Relaxed structures from a DFT study of Si on S's site in free-standing monolayer GaS

They can include metastable forms and reference structures, such as a clean host or a free molecule. Learned potentials proposed many of the starting structures, and made any amorphous part.

A slab (Ga72S71Si, charge -1, net moment 1 μB), relaxed in rev-vdW-DF2:
144
Lattice="21.6599 0 0 -10.83 18.7581 0 0 0 21" pbc="T T F"
S 3.596 2.083 8.149
S 7.217 2.082 8.096
S 10.83 2.08 8.082
S 14.443 2.082 8.096
S -1.796 5.199 8.15
S 1.797 5.198 8.149
S 5.404 5.205 8.107
S 9.022 5.209 8.081
S 12.638 5.209 8.081
S 16.256 5.205 8.107
S -3.606 8.336 8.096
S 0 8.323 8.129
S 3.606 8.336 8.096
S 7.217 8.335 8.081
S 10.83 8.337 8.074
S 14.443 8.335 8.081
S -5.411 11.465 8.082
S -1.803 11.46 8.096
S 1.803 11.461 8.096
S 5.412 11.465 8.081
S 9.025 11.467 8.08
S 12.635 11.467 8.081
S -7.219 14.593 8.096
S -3.611 14.593 8.096
S 0 14.59 8.093
S 3.612 14.593 8.095
S 7.219 14.594 8.096
S 10.83 14.602 8.107
S -9.031 17.73 8.149
S -5.427 17.723 8.129
S -1.808 17.716 8.096
S 1.808 17.716 8.096
S 5.427 17.723 8.129
S 9.031 17.73 8.148
S 18.065 2.083 8.15
S 0 2.084 8.319
Ga 3.595 0.009 9.247
Ga 7.217 0.003 9.197
Ga 10.83 0 9.181
Ga 14.443 0.003 9.197
Ga 18.065 0.009 9.247
Ga 5.407 3.117 9.207
Ga 9.024 3.124 9.174
Ga 12.636 3.124 9.174
Ga 16.252 3.117 9.207
Ga 0 6.236 9.247
Ga 7.213 6.249 9.177
Ga 14.447 6.249 9.177
Ga -3.598 6.251 9.207
Ga 3.598 6.251 9.207
Ga 10.83 6.251 9.167
Ga -5.412 9.38 9.174
Ga -1.806 9.375 9.197
Ga 1.806 9.375 9.197
Ga 5.412 9.38 9.174
Ga 9.024 9.38 9.167
Ga 12.636 9.38 9.167
Ga -7.218 12.508 9.174
Ga -3.61 12.505 9.181
Ga 0 12.505 9.185
Ga 3.61 12.505 9.181
Ga 7.218 12.508 9.174
Ga 10.83 12.514 9.177
Ga -9.02 15.643 9.206
Ga -5.419 15.633 9.197
Ga -1.806 15.632 9.185
Ga 1.806 15.632 9.185
Ga 5.419 15.633 9.197
Ga 9.021 15.643 9.206
Ga 1.84 3.146 9.37
Ga 19.822 3.147 9.371
Ga 10.83 18.718 9.37
Ga 10.83 0 11.641
Ga 9.036 3.125 11.632
Ga 12.624 3.125 11.632
Ga 7.221 6.253 11.636
Ga 10.83 6.254 11.626
Ga 14.44 6.253 11.636
Ga -5.419 9.389 11.632
Ga 5.419 9.389 11.632
Ga 9.026 9.379 11.625
Ga 12.634 9.379 11.625
Ga -7.213 12.497 11.632
Ga -3.609 12.506 11.641
Ga 0 12.508 11.644
Ga 3.61 12.506 11.641
Ga 7.213 12.496 11.632
Ga 10.83 12.505 11.636
Ga -1.803 15.631 11.644
Ga 1.803 15.631 11.644
Ga 3.606 0.003 11.713
Ga 7.228 0.002 11.656
Ga 14.433 0.002 11.656
Ga 18.055 0.002 11.713
Ga 5.443 3.12 11.663
Ga 16.218 3.119 11.663
Ga 0 6.247 11.713
Ga -3.617 6.279 11.663
Ga 3.616 6.279 11.664
Ga -1.81 9.385 11.656
Ga 1.81 9.385 11.656
Ga -9.005 15.612 11.663
Ga -5.412 15.624 11.656
Ga 5.413 15.625 11.656
Ga 9.005 15.613 11.663
Ga 1.82 3.133 11.862
Ga 19.841 3.135 11.863
Ga 10.83 18.742 11.861
S 7.265 2.085 12.746
S 10.83 2.084 12.73
S 14.396 2.085 12.746
S 5.433 5.221 12.739
S 9.033 5.213 12.721
S 12.628 5.213 12.721
S 16.227 5.221 12.739
S 7.226 8.342 12.721
S 10.83 8.337 12.717
S 14.434 8.342 12.721
S -3.633 8.375 12.746
S 3.633 8.375 12.746
S -5.415 11.463 12.73
S -1.805 11.475 12.738
S 1.806 11.475 12.738
S 5.415 11.463 12.73
S 9.024 11.455 12.721
S 12.636 11.456 12.721
S -7.198 14.551 12.746
S -3.6 14.583 12.738
S 0 14.59 12.736
S 3.6 14.583 12.738
S 7.199 14.551 12.745
S 10.83 14.569 12.738
S -1.795 17.711 12.738
S 1.795 17.711 12.738
S 3.724 2.076 12.816
S 17.937 2.077 12.815
S -1.855 5.313 12.816
S 1.855 5.312 12.816
S 0 8.37 12.753
S -8.962 17.622 12.815
S 8.962 17.622 12.816
S -5.386 17.699 12.753
S 5.387 17.7 12.753
Si 0 2.084 12.926

A slab (Ga72S71Si, charge -2), relaxed in rev-vdW-DF2:
144
Lattice="21.6599 0 0 -10.83 18.7581 0 0 0 21" pbc="T T F"
S 7.212 2.082 7.845
S 10.83 2.081 7.828
S 14.447 2.082 7.842
S 9.02 5.208 7.83
S 12.64 5.208 7.83
S -3.604 8.332 7.845
S 3.604 8.332 7.844
S 7.215 8.333 7.829
S 10.83 8.337 7.822
S 14.445 8.334 7.83
S -5.412 11.465 7.829
S -1.804 11.46 7.841
S 1.803 11.46 7.84
S 5.412 11.465 7.827
S 9.026 11.469 7.828
S 12.635 11.469 7.829
S -7.221 14.597 7.843
S -3.612 14.592 7.841
S 0 14.589 7.837
S 3.611 14.592 7.838
S 7.221 14.598 7.842
S 10.83 14.608 7.849
S -1.808 17.716 7.84
S 1.808 17.716 7.839
S 3.582 2.084 7.903
S 18.079 2.085 7.905
S -1.79 5.186 7.904
S 1.79 5.186 7.906
S 5.399 5.201 7.852
S 16.261 5.202 7.851
S 0 8.324 7.869
S -9.039 17.742 7.905
S -5.426 17.723 7.869
S 5.426 17.723 7.867
S 9.039 17.742 7.902
S 0.001 2.085 8.034
Ga 7.21 0.002 8.943
Ga 10.83 0 8.925
Ga 14.45 0.002 8.94
Ga 9.018 3.12 8.922
Ga 12.643 3.119 8.921
Ga 7.202 6.242 8.925
Ga 10.83 6.248 8.913
Ga 14.459 6.242 8.924
Ga -5.405 9.376 8.922
Ga -1.801 9.369 8.943
Ga 1.801 9.369 8.942
Ga 5.405 9.377 8.921
Ga 9.021 9.381 8.913
Ga 12.639 9.381 8.913
Ga -7.217 12.515 8.921
Ga -3.61 12.506 8.926
Ga 0 12.503 8.928
Ga 3.61 12.506 8.924
Ga 7.218 12.515 8.919
Ga 10.83 12.527 8.923
Ga -5.422 15.64 8.942
Ga -1.807 15.633 8.929
Ga 1.807 15.633 8.927
Ga 5.421 15.64 8.939
Ga 3.589 0.013 9
Ga 18.071 0.012 8.998
Ga 5.386 3.11 8.957
Ga 16.273 3.11 8.955
Ga -3.581 6.235 8.956
Ga -0.001 6.228 9
Ga 3.582 6.236 8.957
Ga -9.025 15.665 8.955
Ga 9.025 15.666 8.953
Ga -0.001 0.001 9.185
Ga -1.804 3.127 9.186
Ga 1.807 3.127 9.185
Ga 7.22 0.001 11.403
Ga 10.83 -0.001 11.384
Ga 14.439 0.001 11.4
Ga 5.402 3.106 11.414
Ga 9.027 3.12 11.379
Ga 12.633 3.119 11.378
Ga 16.257 3.107 11.411
Ga 7.205 6.244 11.383
Ga 14.455 6.244 11.383
Ga -3.586 6.251 11.412
Ga 3.586 6.251 11.413
Ga 10.83 6.25 11.372
Ga -5.41 9.384 11.379
Ga -1.806 9.378 11.403
Ga 1.806 9.378 11.403
Ga 5.41 9.384 11.378
Ga 9.023 9.38 11.371
Ga 12.637 9.38 11.371
Ga -7.213 12.507 11.379
Ga -3.609 12.506 11.385
Ga 0 12.506 11.388
Ga 3.609 12.506 11.384
Ga 7.213 12.507 11.377
Ga 10.83 12.523 11.381
Ga -5.416 15.631 11.403
Ga -1.805 15.632 11.388
Ga 1.805 15.631 11.386
Ga 5.416 15.631 11.399
Ga -9.014 15.652 11.411
Ga 9.014 15.653 11.41
Ga 3.598 0.008 11.467
Ga 18.063 0.006 11.465
Ga 0 6.239 11.467
Ga -0.001 0.204 11.691
Ga -1.629 3.024 11.692
Ga 1.629 3.024 11.69
S 7.256 2.084 12.488
S 10.83 2.083 12.473
S 14.404 2.084 12.486
S 5.423 5.215 12.486
S 9.029 5.212 12.464
S 12.631 5.212 12.463
S 16.236 5.215 12.486
S 7.223 8.34 12.463
S 10.83 8.337 12.46
S 14.436 8.34 12.463
S -3.628 8.367 12.487
S 0 8.377 12.503
S 3.628 8.368 12.487
S -5.414 11.464 12.473
S -1.806 11.476 12.48
S 1.806 11.476 12.479
S 5.415 11.464 12.472
S 9.024 11.459 12.462
S 12.635 11.459 12.463
S -7.203 14.558 12.487
S -3.599 14.582 12.48
S 0 14.59 12.477
S 3.6 14.583 12.478
S 7.202 14.558 12.484
S 10.829 14.58 12.484
S -5.38 17.696 12.503
S -1.793 17.71 12.48
S 1.794 17.71 12.479
S 5.38 17.695 12.499
S 3.7 2.069 12.562
S 17.96 2.068 12.558
S -1.837 5.296 12.56
S 1.836 5.295 12.559
S -8.967 17.646 12.558
S 8.966 17.645 12.559
Si 0.001 2.085 13.178
